Simulation summary

Ge₂Sb₂Te₅ in #166 by vdW-DF3-opt2 => volume 31 Å³/atom
Li4InO2 in P3m1 by r²SCAN => volume 11 Å³/atom
MgNi₃Pd₄ in #123 by r²SCAN => volume 13 Å³/atom
MoCoPd₃P₅ in #4 by r2SCAN+rVV10 => volume 15 Å³/atom
NiPd₂F₆ in #193 by r2SCAN+U => volume 16 Å³/atom
Mn₃AlAs₃ in #63 by r2SCAN+rVV10 => volume 18 Å³/atom
BeB₂N₂ in #166 by r²SCAN => volume 6 Å³/atom
Sr₃ThFe₄Sn₁₂ in #223 by r²SCAN => volume 24 Å³/atom
SnVO₃F in #31 by r2SCAN+rVV10 => volume 11 Å³/atom
MgMn2Zn in F-43m by r²SCAN => volume 15 Å³/atom
NiIn₄C₂ in #147 by r2SCAN+rVV10 => volume 19 Å³/atom
Cd₉Sb₄As₂ in #12 by HSE06+D3 => volume 26 Å³/atom